Computed values

HISS run on Zn7Al (space group I4/mmm), (100) surface, 9.7 Å film finished: WF = 4.47 eV